Simulation summary

crystal	system	functional	remark	result
NH/Pt(111)	1.29 nm² of surface per periodic cell	rev-vdW-DF2	the surface itself rearranges; may be far too high, as forms that rebuild the surface were set aside	mean formation energy per adsorbate (13.2 per nm², against NH3(g) and H2(g)) 1.56 eV
NH/Ir(211)	1.09 nm² of surface per periodic cell	optB88-vdW//rev-vdW-DF2	at best metastable in rev-vdW-DF2	mean formation energy per adsorbate (12.8 per nm², against NH3(g) and H2(g)) 0.54 eV
an adlayer of CH on Al-terminated θ-CuAl2(001)	1.46 nm² cell	optB88-vdW//rev-vdW-DF2	not checked against measurements	mean formation energy per adsorbate (0.7 per nm², against CH4(g) and H2(g)) 0.63 eV
an adlayer of OH on Al/Ir-terminated IrAl(110)	1.02 nm² cell	RPBE//rev-vdW-DF2	not checked against measurements; lies above a mixture of thinner and denser layers in rev-vdW-DF2	mean formation energy per adsorbate (5.9 per nm², against H2O(g) and H2(g)) -0.13 eV; mean formation energy per adsorbate (7.8 per nm², against H2O(g) and H2(g)) -0.16 eV
CHC-covered Si-terminated NbSi2(10-12)	1.53 nm² of surface per periodic cell	r²SCAN+rVV10//rev-vdW-DF2	not checked against measurements; the surface itself rearranges	mean formation energy per adsorbate (6.5 per nm², against CH4(g) and H2(g)) 3.17 eV; mean formation energy per adsorbate (7.8 per nm², against CH4(g) and H2(g)) 3.31 eV; mean formation energy per adsorbate (9.1 per nm², against CH4(g) and H2(g)) 3.40 eV
SiH/Co(0001)	0.85 nm² of surface per periodic cell	optB88-vdW//rev-vdW-DF2	not checked against measurements; lies above a mixture of thinner and denser layers in rev-vdW-DF2	mean formation energy per adsorbate (4.7 per nm², against SiH4(g) and H2(g)) -1.07 eV; mean formation energy per adsorbate (7.1 per nm², against SiH4(g) and H2(g)) -1.08 eV; mean formation energy per adsorbate (10.6 per nm², against SiH4(g) and H2(g)) -0.98 eV; mean formation energy per adsorbate (16.5 per nm², against SiH4(g) and H2(g)) -0.36 eV
O adlayer on the Si-terminated NiSi2(111) surface	1.15 nm² of surface per periodic cell	rev-vdW-DF2	not checked against measurements; lies above a mixture of thinner and denser layers in rev-vdW-DF2	mean formation energy per adsorbate (2.6 per nm², against O2(g)) -2.61 eV
an adlayer of atomic Br on Mo(321)	1.11 nm² cell	rev-vdW-DF2	-	mean formation energy per adsorbate (0.9 per nm², against Br2(g)) -3.00 eV; mean formation energy per adsorbate (2.7 per nm², against Br2(g)) -3.05 eV; mean formation energy per adsorbate (4.5 per nm², against Br2(g)) -2.90 eV; mean formation energy per adsorbate (5.4 per nm², against Br2(g)) -2.86 eV; mean formation energy per adsorbate (6.3 per nm², against Br2(g)) -2.76 eV; mean formation energy per adsorbate (7.2 per nm², against Br2(g)) -2.67 eV